DFT results

formula  system  method  remark  result
Si(100)-(2×1), with one Cl on each dimer atom  etch step (*Si)SiCl3 + *Si-Cl → *Si-*Si + SiCl4(g), where the two that stay were already bonded before the step (SiCl4 leaving, with a neighbour's Cl; once the site has reacted with 2 Cl2; Ge in place of one of the site's Si neighbours), 1.18 nm² cell  r2SCAN+rVV10  a ligand bridges two atoms, which the equation doesn't show; includes the strain of a crowded layer; other bonds change too  ZPE correction to ΔEr to the separated products -0.03 eV
Si0.5Ge0.5(100)-(2×1) with one Cl per dimer atom  etch step (*Ge)SiCl3 + Cl(g) → *Ge• + SiCl4(g) (Cl• breaking the last Si-Ge back bond, from the Si side; once the site has reacted with 2 Cl2), at a site where one Si atom starts bonded to Cl at 2.07, Cl at 2.07, Cl at 2.09, Cl at 2.68, Ge at 2.55 Å, 1.22 nm² cell  r2SCAN+rVV10  includes the strain of a crowded layer; one random arrangement of the alloy; other bonds change too; without the halogen atom's spin-orbit coupling  zero-point correction to ΔEr, non-interacting reactants to non-interacting products 0.02 eV